Computed values

* NbRhPt3, (001) film, about 8 Å thick ({110} on the underlying tetragonal axes), with V for the outermost Nb: HSE computed band gap 0.00 eV
* Sc3Ir2Ga4 (C2/m, monoclinic), (110) slab, 7.8 Å thin film: vdW-DF-cx computed band gap 0.00 eV
* Y5AuTe4 (I4/m, tetragonal), (001) slab, 12.1 Å thin film: r²SCAN computed band gap 0.00 eV
* GaAlS3 (Cmc21, orthorhombic), two-dimensional (2D) nanosheet, 2 monolayers: HSE06+D3 computed band gap 3.79 eV
* La3Pt3Ge (P-1, triclinic): HSE computed band gap 0.00 eV
* Hf2PdCu2 (P4/mbm, tetragonal): r²SCAN+SOC computed band gap 0.00 eV
* LiCl2 (P-1): HSE computed band gap 4.20 eV
* Cu2ZrSTe2 (C2/m, monoclinic): HSE computed band gap 0.92 eV